DFT results

Within r²SCAN+rVV10, a top Mg atom (originally bonded to 5 O) carrying 2 OiPr (the surface has 2 H on its O atoms) on bare MgO(100) (1.41 nm² cell) (remark: a state may be metastable) is found to have a q_Bader(Mg) of 1.74 e, a Σq_Bader over the ligands of -1.72 e, a displacement of the Mg atom away from the surface of 1.17 Å, a length of the shortest bond between Mg and a surface atom of 1.99 Å and a residual coordination number of the Mg atom to the surface of 2.